Calculated properties

compound & symmetry & case & experiment & theory & remark & result \\
\hline
(11-20) rhombohedral Mo$_3$Nb$_2$ surface & #166 & 9.0-Å-thick slab & - & DFT-PBEsol & - & density of states within about 0.2 eV of the Fermi level 0.772 states/eV per atom \\
(100) tetragonal HfS$_8$Sn$_2$Zr surface & #119 & 12.5-Å-thick slab & - & HSE12 & - & ionization potential 6.9 eV \\
trigonal CrMo$_2$N$_4$V & #156 & - & - & GAM & doubtful: it includes the strain energy of another functional's geometry & energy of formation 0.0 eV per atom \\
triclinic La$_{13}$Zn$_2$ & #2 & gallium-on-zinc substitution (Ga$_{\mathrm{Zn}}$), sublattice concentration 1/4 & - & SG4 & doubtful: it includes the strain energy of another functional's geometry & substitution energy -0.6 eV \\
(11-20) hexagonal GeNaP surface & #186 & 10.9-Å-thick slab & - & DFT-HSE06 & - & calculated smallest direct gap 1.133 eV \\
trigonal B$_3$GaN$_3$P & #156 & - & - & DFT-PBEsol & - & hole mass (harmonic mean over directions) 0.355 m_e; shear modulus (Hill average) 163.8 GPa; Young's modulus (Hill average) 398.8 GPa; elastic constant C11 431.6 GPa; elastic constant C12 136.5 GPa \\
(010) monoclinic RuTaTi$_4$ surface & #12 & 8.9-Å-thick slab & - & optB88-vdW & doubtful: it includes the strain energy of another functional's geometry & surface energy 2.2 J/m² \\
Ba2AgIn7 & P-4m2 & neutral In vacancy (site 4 of 5), 30-atom cell, from the pure elements & - & rev-vdW-DF2 & doubtful: it includes the strain energy of another functional's geometry & defect formation energy 0.4 eV \\
tetragonal barium molybdate(VI) & - & tin-on-molybdenum substitution (Sn$_{\mathrm{Mo}}$), sublattice concentration 1/8 & - & DFT-HSE06 & doubtful: it includes the strain energy of another functional's geometry & substitution energy 8.5 eV \\
trigonal HgMg$_2$Te$_4$Zn & #156 & neutral vacancy on the zinc sublattice (V$_{\mathrm{Zn}}$), 32 atoms per supercell & - & DFT (LDA) & - & net spin moment of the cell 0.000 μB; largest spin moment on one atom 0.000 μB \\
Cu2SnS3 & Cmc21 & (100) surface, 11.4 Å film & - & DFT-PBEsol & - & electron affinity 4.6 eV \\
δ′-dititanium nitride & - & - & a = 4.14, c = 8.805 Å (α, tetragonal) & DFT-r2SCAN & - & lattice constant a 4.129 Å; lattice constant c 8.853 Å \\
cubic Co$_4$Ge$_3$SiV$_4$ & #215 & - & - & DFT-PBEsol & - & volume 13 Å³ per atom \\
Rb2MgCdF6 & Fm-3m & neutral Rb vacancy, 30-atom cell, from the pure elements & - & DFT-PBEsol & - & defect formation energy 6.5 eV \\
rhombohedral MgZr$_3$ & #166 & - & - & EAM (force field) & - & bulk modulus 86 GPa \\
(100) tetragonal In$_3$MgSr surface & #119 & 4.7-Å-thick slab & - & DFT-PBEsol & doubtful & work function 3.5 eV \\
orthorhombic Fe$_4$Ni$_5$Pd & #47 & - & - & PBEsol+DMFT & - & largest lasting moment of a d shell in the paramagnet 2.335 μB; largest instantaneous moment of a d shell 2.638 μB \\
cubic Cu$_3$O$_4$Sr & #223 & indium-on-copper substitution (In$_{\mathrm{Cu}}$), sublattice concentration 1/12 & - & optB88-vdW & doubtful: it includes the strain energy of another functional's geometry & substitution energy -1.2 eV \\
cubic BC$_3$Hf$_4$ & #221 & fluorine-on-boron substitution (F$_{\mathrm{B}}$), sublattice concentration 1/4 & - & rev-vdW-DF2 & - & density of states within about 0.4 eV of the Fermi level 0.179 states/eV per atom \\
trigonal As$_2$FeNb$_6$ & #157 & neutral vacancy on the arsenic sublattice (V$_{\mathrm{As}}$), 27-atom host supercell, chemical potentials taken from the elemental phases & - & MACE-MPA-0 (machine-learned potential) & - & defect formation energy 3.3 eV \\
trigonal Ba$_4$Bi$_4$GaIn$_3$ & #156 & - & - & DFT-r2SCAN & - & hole mass (harmonic mean over directions) 0.262 m_e; energy of mixing from BaGaBi and BaInBi in the P3m1 structure 4.008 meV/atom \\
hexagonal titanium monosulphide & #194 & tin-on-titanium substitution (Sn$_{\mathrm{Ti}}$), sublattice concentration 1/18 & - & DFT-PBEsol & - & density of states within about 0.4 eV of the Fermi level 0.620 states/eV per atom \\
Mg23MnB8N24 & I4mm & - & - & MS-PBEl & - & largest spin moment on one atom 4.242 μB \\
hexagonal Ir$_6$TaW & #187 & - & - & DFT-PBEsol & - & density of states within about 0.4 eV of the Fermi level 0.443 states/eV per atom \\